Simulation summary

r²SCAN+rVV10 run on orthorhombic Be₂P₃O₆F₇ in I2₁2₁2₁ finished: ΔHf = -2.81 eV/atom
r²SCAN run on orthorhombic EuIrGe in Pnma finished: volumetric mass density = 11.73 g cm⁻³, formation energy ΔEcp relative to the most competing phases = 18 meV atom⁻¹, cohesive energy of the solid = 5.12 eV/atom, DOS at the Fermi level = 1.05 per eV per atom
GGA-PBE run on orthorhombic LaSeI in Pmmn finished: volumetric mass density = 4.10 g cm⁻³, cohesive energy of the solid = 4.54 eV/atom
r²SCAN+rVV10 run on monoclinic Cs₂RbGdCl₆ in P2₁/c finished: theoretical minimum direct energy gap = 4.56 eV
r²SCAN run on tetragonal YB₂C₂ in P4/mbm finished: total magnetic moment per atom = 0.00 Bohr magnetons per atom
r²SCAN run on orthorhombic UCoNi in Cmcm finished: max. atomic moment = 1.62 μ_B, magnetization = 0.17 T, magnitude of the spin polarisation of the Fermi-level density of states = 26 %, energy gain of the FM state over the most stable alternative spin configuration = -43 meV per magnetic atom
r²SCAN run on tetragonal K₂CoH₇ in P4̄2m finished: mean atomic volume = 13.7 Å³ per atom
r²SCAN+rVV10 run on Rb2K7Cl11 in P2/m finished: ΔHf = -2.04 eV/atom